amorphous SiO2 bearing 4.1 OH groups per square nanometer, F atom (bonded to B; one of 2 alike) of intact adsorbed BF3, adsorbed at an areal density of 0.69/nm²
functional: r²SCAN on r²SCAN+rVV10 geometries
remark: one small patch, and a learned potential made the glass; the surface is metastable, as it has a lower form; at best metastable, as a reacted form is lower
Bader atomic charge q(F) in the electronic ground state: -0.84 e
F Bader charge (core-hole state, incl. hole charge): 0.01 e
Bader electron gain ΔN of the adsorbate in response to core ionization (overestimates the transferred charge): 0.09
range (max − min) of F 1s shifts over like atoms in the initial-state approximation: 0.13 eV

C54 TiSi2 with W substituted on Ti sites at the (113) twin boundary, replacing Ti at 2.0 Å from the GB plane, one solute per 0.72 nm² of boundary, axes chosen so that a < b < c
functional: r2SCAN
remark: not checked against measurements
bulk-to-segregation-site energy difference for the solute, substitutional in bulk TiSi2 as reference (negative = exothermic segregation): 0.40 eV

amorphous MoO3 with 4.1 OH per nm² (a model of molybdenum's native oxide), reaction O-H* + HfCp(OMe)3 → O-Hf(OMe)3* + CpH (HfCp(OMe)3 = (cyclopentadienyl)trimethoxohafnium), 1.46 nm² cell
functional: r²SCAN+rVV10
remark: one patch of a glass that a learned potential made
interatomic distance across the newly formed Hf–O bond in the relaxed product: 2.06 Å

an isolated pair of neutral Sb and Pt atoms, lowest electronic state found, relative to the separate atoms
functional: scalar-relativistic r²SCAN
remark: not checked against measurements; lacks spin-orbit coupling, which matters here
V(r = 2 Å): -1.264 eV
V(r = 2.2 Å): -3.144 eV